Sr3Ir2Ga2 in Pbcm by r²SCAN → average Bader volume of Sr 20.4 Å^3, average Bader volume of Ir 31.4 Å^3, average Bader volume of Ga 24.7 Å^3
C<sub>11</sub>H<sub>11</sub>FN<sub>2</sub>OS in P-1, #2 by r2SCAN+rVV10 → average Bader volume of C 9.2 Å^3, average Bader volume of H 6.1 Å^3, average Bader volume of O 17.3 Å^3, average Bader volume of N 12.1 Å^3, average Bader volume of S 31.7 Å^3, average Bader volume of F 16.4 Å^3
Heusler Ru<sub>2</sub>MnGa in Fm-3m, #225 by r²SCAN → average Bader volume of Ru 16.1 Å^3, average Bader volume of Mn 9.8 Å^3, average Bader volume of Ga 11.0 Å^3
AgAlSi3O8 in P-1 by r²SCAN → average Bader volume of Ag 20.8 Å^3, average Bader volume of Al 3.5 Å^3, average Bader volume of Si 2.7 Å^3, average Bader volume of O 17.1 Å^3
EuPt2Si2 in P4/nmm by r²SCAN → average Bader volume of Eu 17.6 Å^3, average Bader volume of Pt 23.4 Å^3, average Bader volume of Si 12.3 Å^3
barium plutonium oxide (BaPu<sub>2</sub>O<sub>4</sub>) in Fd-3m, #227 by r2SCAN+U → average Bader volume of Ba 29.4 Å^3, average Bader volume of Pu 19.3 Å^3, average Bader volume of O 16.9 Å^3
CuAu<sub>4</sub>Zn<sub>7</sub> intermetallic in P-1, #2 by r²SCAN → average Bader volume of Cu 13.3 Å^3, average Bader volume of Au 19.9 Å^3, average Bader volume of Zn 12.5 Å^3
BiSbO4 in Cmcm by r²SCAN → average Bader volume of Bi 19.0 Å^3, average Bader volume of Sb 8.6 Å^3, average Bader volume of O 13.6 Å^3
SrMgAg4Zn2 in R-3m by r²SCAN → average Bader volume of Sr 20.7 Å^3, average Bader volume of Mg 6.0 Å^3, average Bader volume of Ag 25.1 Å^3, average Bader volume of Zn 17.8 Å^3
HgCdS2 in P3m1 by r2SCAN+rVV10 → average Bader volume of Hg 25.0 Å^3, average Bader volume of Cd 20.6 Å^3, average Bader volume of S 27.9 Å^3
BaCoOS in Cmcm, #63 by r²SCAN → average Bader volume of Ba 23.9 Å^3, average Bader volume of Co 11.7 Å^3, average Bader volume of O 14.1 Å^3, average Bader volume of S 26.9 Å^3
Mg<sub>3</sub>CuAg<sub>2</sub>In<sub>3</sub> intermetallic in P-62m, #189 by r²SCAN → average Bader volume of Mg 6.8 Å^3, average Bader volume of Cu 18.5 Å^3, average Bader volume of Ag 28.9 Å^3, average Bader volume of In 26.2 Å^3
C12H10Cl2N2O4Pd in P-1 by r2SCAN+rVV10 → average Bader volume of N 11.5 Å^3, average Bader volume of H 4.7 Å^3, average Bader volume of Pd 16.9 Å^3, average Bader volume of C 9.3 Å^3, average Bader volume of O 17.3 Å^3, average Bader volume of Cl 28.8 Å^3
Y2CuP2O in C2/m by r²SCAN → average Bader volume of Y 13.9 Å^3, average Bader volume of Cu 13.6 Å^3, average Bader volume of P 24.7 Å^3, average Bader volume of O 13.7 Å^3
cerium palladium phosphide (Ce<sub>6</sub>Pd<sub>6</sub>P<sub>17</sub>) in I-43m, #217 by r²SCAN → average Bader volume of Ce 21.1 Å^3, average Bader volume of Pd 19.3 Å^3, average Bader volume of P 18.9 Å^3
Y2PdPt in P21/m by r²SCAN → average Bader volume of Y 15.7 Å^3, average Bader volume of Pd 27.8 Å^3, average Bader volume of Pt 29.4 Å^3